Simulation summary

* In$_{6}$ZrHf in No. 123: PET-MAD-S 1.6 (machine-learned potential) volume 22.1 Å³/atom
* W$_{3}$Si$_{2}$ in No. 127, biaxially strained by -1% in the (001) plane: PBEsol volume 14.1 Å³/atom
* CuCa$_{2}$F$_{8}$ in No. 12, biaxially strained by +1% in the (010) plane: SevenNet-l3i5 (machine-learned potential) volume 13.8 Å³/atom
* Al$_{3}$Cu$_{3}$Ni$_{3}$NbTi$_{2}$ in No. 44, at 5 GPa: PBEsol volume 12.6 Å³/atom